DFT results

compound, symmetry, theory, remark, magnetic moment per atom [μB per atom]
NaMn3AlO8, P-1, hybrid DFT (HSE06), -, 0.00
Sr3LaScN4, P-1, DFT (r2SCAN), -, 0.00
ScW2Ge, P4_2/n, DFT (r2SCAN), -, 0.00
ZnWSiN4, R3, DFT (r2SCAN), -, 0.00
ordered Ge0.25Si0.75, P-4m2, DFT (r2SCAN), -, 0.00
Sc3Ga2, I4/mmm, DFT (r2SCAN), the magnetic order is undecided, 0.30
VO, Pbcm, hybrid DFT (HSE06), -, 0.00
BaCoGaN2, P-1, DFT (r2SCAN), -, 0.00